First-principles data

Crystal & Symmetry & Theory & Net moment [μB per atom] \\
\hline
Cr4FeB3 & I4/mcm & r2SCAN meta-GGA & 0.0 \\